DFT results

1. GeSiO4 in C2221, +2% uniaxial strain along [001]: PBE+D3 average high-frequency dielectric constant 2.539, n∞ (orientational average) 1.593